Mo (space group Im-3m, #229), freestanding 0.67 nm thick membrane with (110) surface orientation, made, 3 atomic layers, with 7.1 N atoms/nm² adsorbed in an ordered layer on the top face, 300 K, current along [1-1-1] | PBEsol on rescaled r2SCAN geometries (remark: not checked against measurements) | ballistic Landauer conductance per width: 8.79 G₀/nm | conductance per unit cross-section in the ballistic limit: 1.03 ×10¹⁵ S/m² | area-normalized ballistic conductance relative to bulk: 0.795 | electrical conductivity normalized to the bulk value for the same constant relaxation time: 0.492 | G_bal/G_bal,clean along the same crystal direction: 0.624
SiF4 on hydroxylated hexagonal La2O3(0001) at 10.0 OH nm⁻², coverage 0.83 per nm², intact | ωB97M-V//r2SCAN+rVV10 (remark: not checked against measurements; one of several forms of this termination; the surface is metastable, as it has a lower form; a bond of the surface opens) | electronic adsorption energy ΔE_ads, exothermic negative: -2.61 eV
bare NiSi(010), in the setting Pnma, whose b is the shortest axis, C atom (bonded to H, N and C) of intact adsorbed pyridine, coverage 0.89 per nm² | r2SCAN+rVV10 (remark: the thin slab distorts; the surface is metastable, as it has a lower form) | C–H bond length: 1.09 Å | C–N bond length: 1.34 Å | bonded C–C distance: 1.40 Å | height h above the top non-H atom of the adsorbate-free slab: 1.9 Å
amorphous In-Ga-Zn oxide (In:Ga:Zn = 1:1:2), Zn atom (bonded to 4 O; 2.75 Å from the defect) at interstitial H (charge +1; as a hydroxyl; nearest metals In at 2.5 Å, Zn at 2.5 Å, In at 2.7 Å, In at 2.7 Å and Zn at 2.7 Å) | HSE06 on r2SCAN geometries (remark: such values missed their lab check; a learned potential made the glass) | ⁶⁷Zn quadrupolar coupling constant C_Q: -23.0 MHz